Within HSE06 on r2SCAN geometries, an In atom (with a share of the trapped electrons; neighbours O at 2.10, 2.17, 2.23 and 2.36 Å; nearest metal In at 2.80 Å; 4.63 Å from the defect) at interstitial H (charge -1; as a hydroxyl; nearest metals Ga at 2.4 Å, In at 2.6 Å, In at 2.8 Å, Ga at 2.8 Å and In at 2.8 Å) in amorphous InGaZnO4 of low density (5.53 g/cm³) (remark: such values missed their lab check, which had only other elements; a learned potential made the glass; the structure isn't a minimum in HSE06; metals trap two of the electrons, and in HSE06 such forms are almost never as stable as charge +1; includes a lasting rearrangement of the glass; the sign means little, as η is near 1) is found to have a quadrupole coupling C_Q of ¹¹⁵In of -254 MHz and a field-gradient asymmetry η of 0.89.